[hybrid DFT (HSE06)] wurtzite gallium nitride [P6₃mc], Ga-site Be complexed with an interstitial F atom (Be_{Ga}–Fᵢ), charge -1, spin 1/2, about Cs symmetry, nucleus: N with 3 Ga at 1.87 to 1.92 Å and 1 F at 2.05 Å, with the most spin: ¹⁴N isotropic hyperfine coupling constant = 32.4 MHz, nitrogen-14 anisotropic hyperfine parameter (A∥ − a)/2 = 38.7 MHz, ¹⁴N nuclear quadrupole coupling constant = 3.68 MHz, η_EFG = 0.01, Voronoi spin population of the atom = 0.766 electrons, integrated s spin density inside the atomic PAW sphere = 0.022 electrons
[hybrid DFT (HSE06)] wurtzite aluminum nitride, Al-site Mg complexed with Al-site Si (Mg_{Al}–Si_{Al}), charge +1, spin 1/2, about C1 symmetry, nucleus: N with 3 Al at 1.90 to 1.91 Å and 1 Mg at 2.24 Å, with the most spin: ¹⁴N isotropic hyperfine coupling constant = 16.7 MHz, nitrogen-14 anisotropic hyperfine parameter (A∥ − a)/2 = 31.1 MHz, ¹⁴N nuclear quadrupole coupling constant = 5.18 MHz, η_EFG = 0.01, Voronoi spin population of the atom = 0.658 electrons, integrated s spin density inside the atomic PAW sphere = 0.015 electrons
[PBEsol on HSE06 geometries] c-boron nitride, B-site C complexed with B-site C (C_{B}–C_{B}), charge +1, spin 1/2, about Cs symmetry, nucleus: N with 1 C at 1.45 Å and 3 B at 1.57 to 1.60 Å, 1.45 Å from the atom with the most spin: ¹⁴N isotropic hyperfine coupling constant = -4.02 MHz, nitrogen-14 anisotropic hyperfine parameter (A∥ − a)/2 = 1.17 MHz, ¹⁴N nuclear quadrupole coupling constant = 2.29 MHz, Voronoi spin population of the atom = 0.016 electrons